compound & symmetry & functional & result \\
\hline
CdCu2O3 & Pmmn & BEEF-vdW & heat of formation -0.73 eV per atom \\
WAg3 & Pmmm & r2SCAN meta-GGA & mean atomic volume 16.8 Å³/atom \\
ScZrIr2 & Fm-3m & HSE06 hybrid DFT & N(E) within ~0.2 eV of E_F 0.663 states/eV per atom; average Fermi velocity 5.197 10⁵ m/s \\
HfSnGe2O8 & Cm & HSE06 hybrid DFT & lowest q = 0 optical phonon frequency ν_opt (minus sign if imaginary) 90.96 cm-1 \\